First-principles data

1. TcCoAlSi (F-43m): PBEsol electron-phonon-coupling-weighted log-average phonon energy 21.6 meV, electron–phonon coupling constant times mean square phonon energy 170 meV²
2. CsTmS₂ (No. 194): r²SCAN calculated density 5.41 g/cc, formation energy with respect to competing phases -74 meV atom⁻¹
3. BiBrCl₂ (No. 12): r²SCAN+D4 calculated density 4.72 g/cc
4. Ca₂HfS₄ (No. 55): HSE06 calculated lowest direct bandgap 2.31 eV